formula & space group & case & theory & density of states within about 0.4 eV of the Fermi level [states/eV per atom] \\
\hline
Nb$_{2}$Sn$_{2}$S$_{7}$Se & #156 & pressure: 1 GPa & rVV10 & 0.363 \\